Calculated properties

Sn2Sb3As3 (Fmm2) by r2SCAN -> average distance from As to its 6 nearest neighbors 3.007 angstrom